DFT results

CdBe4S2Se3 [Imm2] / PBEsol / volume per atom 18 Å^3/atom